r2SCAN+U+rVV10 gives Tl2Co3Br8 (C2/m) a conduction-band density-of-states effective mass of 12 m0, an effective density of states for electrons at T = 300 K of 1.1e+21 cm⁻³, a spacing of the two lowest conduction bands in the spin channel of the CBM of 0.00 eV, a hole mass of 1.6 m0, a m$_{h}$* (DOS) of 2.2 m0 and a valence band effective density of states N$_{v}$ at 300 K of 8.5e+19 cm⁻³.